crystal	symmetry	case	theory	remark	substitution energy [eV]
Si2CGe	#25	substitutional Sb impurity at the Si site (SbSi) (next to 2 Ge and 2 Si), on 1 of 16 sublattice sites	MACE-MPA-0 (machine-learned potential)	doubtful: it relaxed to a cell whose proportions differ from the given one's by over 8%	0.79
Ba2NbRuO6	#225	substitutional Y impurity at the Ba site (YBa), on 1 of 8 sublattice sites	r2SCAN meta-GGA	doubtful: it includes the strain energy of another functional's geometry	-0.14
MoReS2Te2	#44	substitutional Nb impurity at the Mo site (NbMo), on 1 of 4 sublattice sites	PET-OMat-S (machine-learned potential)	-	-0.21
Sn2Si3CGe4	#44	substitutional In impurity at the Si site (InSi) (site 3 of 3), on 1 of 9 sublattice sites	GGA-PBE	-	0.51
TaWS2Se2	#187	substitutional Sb impurity at the Se site (SbSe), on 1 of 8 sublattice sites	r2SCAN+D3(BJ)	-	2.29
W2SSeTe2	P3m1	As substituting for Te (site 2 of 2), 1 in 8	r2SCAN+rVV10	-	0.46
ordered In0.2Ga0.2Al0.6As	#160	substitutional Zn impurity at the In site (ZnIn), on 1 of 4 sublattice sites	PET-OMat-S (machine-learned potential)	-	0.03
Al2NP	R3m	Ge substituting for P, 1 in 7	r2SCAN meta-GGA	doubtful: it includes the strain energy of another functional's geometry	2.79
ordered Sr0.5Ca0.5ZrAl4	#160	substitutional Nb impurity at the Zr site (NbZr) (next to 12 Al, 1 Ca and 3 Zr), on 1 of 8 sublattice sites	GGA-PBEsol	-	1.02
Zr3VN4	#123	substitutional Pb impurity at the vanadium site (Pb(V)), on 1 of 4 sublattice sites	PET-OMat-S (machine-learned potential)	-	3.99
zirconia	#137	substitutional In impurity at the Zr site (InZr), on 1 of 8 sublattice sites	PET-OMat-S+D3(BJ) (machine-learned potential)	-	7.84
Sr3CrN3	#176	substitutional Cu impurity at the Cr site (CuCr), on 1 of 4 sublattice sites	PET-OMat-S (machine-learned potential)	-	2.77
HfC	I4/mmm	N substituting for C, under +0.5% of biaxial strain in the (001) plane, 1 in 16	GGA-PBEsol	doubtful	-2.39
ordered Sn0.5Ge0.5O2	#13	substitutional H impurity at the O site (HO) (next to 1 Ge and 2 Sn), on 1 of 16 sublattice sites	r2SCAN meta-GGA	-	4.77
ZnAlGaSe4	I-4	In substituting for Ga, 1 in 5	DFT-LDA	doubtful: it includes the strain energy of another functional's geometry	0.23
Hf2MoSiC4	P3m1	Sb substituting for Hf (site 1 of 2), 1 in 8	PET-OMat-S (machine-learned potential)	-	3.81
SrHg	#221	substitutional In impurity at the Hg site (InHg), on 1 of 16 sublattice sites	PET-OMAD-S (machine-learned potential)	-	0.28
CdI2-type zirconium ditelluride	-	substitutional Bi impurity at the Te site (BiTe), on 1 of 18 sublattice sites	PET-MAD-S 1.6 (machine-learned potential)	doubtful: it includes the strain energy of another functional's geometry	1.81
HfSi2	Fddd	Ta substituting for Hf, 1 in 12	SevenNet-l3i5 (machine-learned potential)	-	0.11
YSc2Ga2N5	#166	substitutional Al impurity at the Ga site (AlGa), on 1 of 6 sublattice sites	GGA-PBEsol	-	-2.03
CuAu-ordered GaSb0.5As0.5	-	substitutional Zn impurity at the Ga site (ZnGa), on 1 of 16 sublattice sites	MACE-MPA-0 (machine-learned potential)	-	0.11
HfTaNb2N4	#156	substitutional O impurity at the N site (ON) (next to 3 Hf and 3 Nb), on 1 of 16 sublattice sites	GGA-PBE	doubtful: it includes the strain energy of another functional's geometry	-0.89
NbZrO4	P-4m2	Sc substituting for Nb, under -2.4% of biaxial strain in the (001) plane, 1 in 4	GGA-PBE	doubtful: it includes the strain energy of another functional's geometry	-4.56
In2NP	#156	substitutional C impurity at the N site (CN), on 1 of 9 sublattice sites	GGA-PBE	-	1.62
ordered Cd0.5Hg0.5Se0.5Te0.5	#160	substitutional Al impurity at the Cd site (AlCd), on 1 of 7 sublattice sites	GGA-PBEsol	-	-0.15
Zn3S2Se	#156	substitutional Bi impurity at the Se site (BiSe) (site 1 of 2), on 1 of 8 sublattice sites	DFT-LDA	doubtful: it includes the strain energy of another functional's geometry	3.05
tantalum pentoxide	#12	substitutional F impurity at the O site (FO) (site 2 of 3), on 1 of 20 sublattice sites	GGA-PBEsol	-	1.27
Li2PNO2	Cmc21	Ge substituting for P, 1 in 6	PET-OMat-S (machine-learned potential)	-	3.78
ordered Sn0.5Si0.5O2	#4	substitutional P impurity at the O site (PO) (site 1 of 4), on 1 of 16 sublattice sites	RPBE	doubtful: it includes the strain energy of another functional's geometry	4.31
GaAl2N3	Cm	Ge substituting for Ga (site 2 of 2), 1 in 6	GGA-PBE	-	2.74
layered hexagonal AlN	P63/mmc	Ge substituting for Al, 1 in 16	PET-MAD-S 1.6 (machine-learned potential)	-	3.65
LiTiO2	#141	substitutional Zr impurity at the Ti site (ZrTi), on 1 of 8 sublattice sites	GGA-PBE	-	0.06